{"compound": "In5GaAs2Sb4", "space_group": "C2", "system": "+4.5% biaxial strain in the (001) plane, other dimensions held", "method": "HISS", "energy relative to the unstrained cell [meV/atom]": 47.31, "mean in-plane stress, positive in tension [GPa]": 4.578}
{"compound": "Fr2NbSeCl5", "space_group": "I4mm", "method": "r2SCAN+D3(BJ)-ATM", "hole mass (harmonic mean over directions) [m_e]": 1.596}
{"compound": "Ti2Se3", "space_group": "R-3c", "system": "+1% biaxial strain in the (0001) plane", "method": "HSE06", "energy relative to the unstrained cell [meV/atom]": 1.436, "mean in-plane stress, positive in tension [GPa]": 1.095}
{"compound": "monoclinic ZnGeAsSb", "space_group": "Cc, no. 9", "method": "r2SCAN", "density [g/cm³]": 5.479, "mean distance to the nearest neighbour [Å]": 2.498, "lattice constant a [Å]": 8.347, "lattice constant b [Å]": 8.348, "lattice constant c [Å]": 7.130, "β of the conventional cell [°]": 125.2}
{"compound": "tetragonal BaAg3In", "space_group": "I4mm, no. 107", "method": "PET-MAD-S 1.6 (machine-learned potential)", "volume [Å³/atom]": 26}
{"compound": "orthorhombic VPd2", "space_group": "Immm, no. 71", "system": "uniaxially strained by -2.4% along [001], zero transverse strain", "method": "HSE12s", "theoretical band gap [eV]": 0.0}
{"compound": "tetragonal Ca3Zn2Ga", "space_group": "P4/mmm, no. 123", "system": "-1% (100) biaxial strain", "method": "r2SCAN", "density of states within about 0.2 eV of the Fermi level [states/eV per atom]": 0.479, "energy relative to the unstrained cell [meV/atom]": 1.131, "mean in-plane stress, positive in tension [GPa]": -0.661}
{"compound": "orthorhombic WInO4", "space_group": "Cmmm, no. 65", "system": "+2% (001) biaxial strain", "method": "LDA", "volume [Å³/atom]": 12}